crystal & space group & system & functional & remark & result & expt. \\
\hline
BaHfP2 & P4/nmm & - & PET-OMat-S (machine-learned potential) & - & mean atomic volume 28.6 Å3/atom & - \\
Sc4SnSbTe2 & P2/m & - & r2SCAN+D3(BJ)-ATM+SOC & doubtful: it includes the strain energy of another functional's geometry & ΔH_f -1.17 eV/atom & - \\
GaSH & Amm2 & - & HSE06+BSE & - & binding energy E_bind of the lowest momentum-direct exciton 0.666 eV; lowest optically allowed excitonic transition energy 3.359 eV; index of refraction n at a wavelength of 589 nm accounting for electron-hole attraction 2.360 & - \\
dibarium ferrite & P4/mmm & spin spiral with a rotation angle of 90° & PBEsol+U & doubtful & total energy with respect to the ferromagnetically initialised state -107.6 meV per Fe atom & - \\
Zr2Ru3NiSi2Ge & Amm2 & - & HSE06 & - & ΔH_f -0.73 eV/atom & - \\
perovskite yttrium scandate & - & -3% axial strain in the [001] direction & GW (G₀W₀@r2SCAN) & doubtful: the step to a band edge, which was taken from another method's bands, may not hold here & calculated E_g 6.86 eV & YScO3 (phase not stated): band gap = 5.8 eV (film, co-sputtered on Ge) \\
FeRhPtAu5 & Pmm2 & - & r2SCAN & - & bulk elastic modulus 173 GPa & - \\
ScInS2 & P63/mmc & -1% biaxial strain in the (10-10) plane & HSE06 & - & mean atomic volume 22.3 Å3/atom & - \\
TiRuAl2 & F-43m & - & HSE06 & - & calculated smallest valence-to-conduction band gap at the same k-point 0.901 eV; reciprocal of the direction-averaged inverse hole effective mass 0.529 mₑ & - \\
PtSiCSn & Pmm2 & - & r2SCAN & - & density of electronic states g(E) within roughly 0.2 eV on either side of the Fermi level 0.291 states/eV per atom & - \\
Ag3Mn3VSe8 & R-3m & - & PET-OMat-S (machine-learned potential) & - & stiffness matrix element C44 4.90 GPa; VRH Poisson's ratio 0.406; longitudinal acoustic velocity (polycrystalline average) 3.337 km/s; shear sound speed (polycrystalline) 1.326 km/s; θ_D^el 161.8 K & - \\
VAu2 & Cmcm & (001) plane strained biaxially by -0.5% & r2SCAN & - & density of electronic states g(E) within roughly 0.4 eV on either side of the Fermi level 0.618 states/eV per atom; largest atomic spin magnetic moment 2.138 μB & - \\
YAuSTe & R-3m & - & SG4 & doubtful: it includes the strain energy of another functional's geometry & ΔH_f -1.08 eV/atom & - \\
Ti3Ag3Au & Cmmm & (010) plane strained biaxially by -2.4% & PBEsol & - & magnetic moment per atom 0.09 Bohr magnetons per atom & - \\
Sc6NiPt3Cu6 & P-6 & under 6 GPa pressure & PET-OMAD-S (machine-learned potential) & - & mean atomic volume 15.5 Å3/atom & - \\
VMn2 & Fd-3m & - & WC & - & mean atomic volume 11.5 Å3/atom & - \\
PdCuAsO & P4/nmm & (001) plane strained biaxially by +1.5%, remaining dimensions unchanged & MS-B86bl & - & density of electronic states g(E) within roughly 0.2 eV on either side of the Fermi level 0.541 states/eV per atom & - \\
In7P4As3 & R3m & R3m ordering, 29% unlike pairs & r2SCAN+rVV10 & doubtful: it includes the strain energy of another functional's geometry & ΔH_f -0.35 eV/atom & - \\
PNO2Cl6 & C2/m & - & HSE06+D3(BJ) & - & calculated smallest valence-to-conduction band gap at the same k-point 2.111 eV & - \\
MgAt2 & I-42d & - & optB86b-vdW & doubtful: it includes the strain energy of another functional's geometry & ΔH_f -0.96 eV/atom & - \\
wurtzite cadmium selenide & P63mc & under uniaxial strain of +2.4% in the [1-100] direction, other dimensions fixed & DD-r2SCANH & - & calculated smallest valence-to-conduction band gap at the same k-point 1.826 eV & unstrained CdSe (P63mc): band gap = 1.74 eV (300 K) \\
Zr4TiAl3 & Fmmm & - & optB88-vdW & - & density of electronic states g(E) within roughly 0.2 eV on either side of the Fermi level 0.966 states/eV per atom; spin polarization ratio near the Fermi energy -8.33 %; largest atomic spin magnetic moment 0.623 μB & - \\
CoCu3 & Pm-3m & - & PET-OMat-S (machine-learned potential) & without LO-TO splitting & maximum zone-center phonon frequency (no LO-TO splitting) 252 cm⁻¹ & - \\
Sc5RhPd4 & P4/mmm & -1% biaxial strain in the (100) plane & r2SCAN & - & lattice parameter c 16.26 Å; density 7.151 g cm⁻³; average nearest-neighbor distance 2.827 Å; minimum first-shell distance around Rh 2.800 Å; maximum first-shell Rh–neighbour separation r_max 2.800 Å; ε_zz (z normal to the (100) plane) 1.010 % & - \\